Simulation summary

DFT-PBEsol gives Hf4ZnInN2 (P-6m2) a density of electronic states g(E) within roughly 0.2 eV on either side of the Fermi level of 0.319 states/eV per atom, a G_VRH of 97.33 GPa, a Hill-averaged Young's modulus of 241.7 GPa, an elastic modulus C11 of 288.5 GPa, an elastic modulus C12 of 77.47 GPa and an elastic modulus C13 of 106.2 GPa.

optB86b-vdW gives TaAl (I4_1/amd) a volume of 16.7 Å^3/atom.

SevenNet-l3i5 (machine-learned potential) predicts that MgAlB4 (Immm) has an enthalpy of formation of -0.12 eV/atom.

Measurements on AgAlSe2 (chalcopyrite, I-42d) find a band gap of 2.55 eV. DD-RSH-CAM gives AgAlSe2 (P3m1) a theoretical band gap of 1.91 eV.

DFT-PBEsol predicts that Cd2La3In (P4/mmm) (remark: doubtful: the average over energy may be far from the value at the Fermi level itself, and can even change the other way) has a density of electronic states g(E) within roughly 0.2 eV on either side of the Fermi level of 1.243 states/eV per atom.

DFT-PBEsol gives CsKAuCl (R3m) a volume of 37.8 Å^3/atom.

DFT-r2SCAN gives Ga4AlPN3Sb (Cm) (remark: doubtful) a density of electronic states g(E) within roughly 0.4 eV on either side of the Fermi level of 0.086 states/eV per atom.

rVV10 predicts that Sn3GeS2Se6 (P3m1) ((0001) in-plane biaxial strain of +0.8%) has a wavenumber of the lowest-lying optical phonon at the Brillouin zone centre (negative if imaginary) of 16.25 cm^-1.

DFT-PBEsol predicts that La2AgSn3 (Cm) has a bulk resistivity at room temperature of 79.5 uOhm cm.

DFT (LDA) gives Au4ZnGe2 (P4/mmm) a density of electronic states g(E) within roughly 0.2 eV on either side of the Fermi level of 0.222 states/eV per atom.

PET-OMat-S (machine-learned potential) predicts that K2LiSb (R3m) has an enthalpy of formation of -0.43 eV/atom.

Experimentally, YNbO4 (M fergusonite (monoclinic), C2/c) has a highest zone-centre phonon of 832 cm⁻¹ (Raman-active modes only, Raman spectroscopy). PET-OMat-S (machine-learned potential) predicts that YNbO4 (P2/c) (remark: without LO-TO splitting) has a maximum zone-center phonon frequency (no LO-TO splitting) of 774 cm^-1.

DFT-HSE06 predicts that TiTaWPt (F-43m) has a wavenumber of the lowest-lying optical phonon at the Brillouin zone centre (negative if imaginary) of 144.0 cm^-1.

BEEF-vdW predicts that Ta2Nb (I4/mmm) has an elastic modulus C13 of 154.5 GPa, an elastic modulus C33 of 259.7 GPa, an elastic modulus C44 of 59.59 GPa, a direction-averaged Drude plasma frequency of 7.995 eV, an in-plane Drude plasma frequency of 8.283 eV and an intraband plasma frequency ωp (E ∥ c) of 7.386 eV.

MACE-MPA-0 (machine-learned potential) gives Mg3Al (Fmmm) a highest Γ-point phonon frequency of the simulation cell of 246.8 cm^-1.

MACE-MPA-0 (machine-learned potential) gives CsAlSeS (Ama2) (-0.5% uniaxial strain along [001]) a volume of 36.9 Å^3/atom.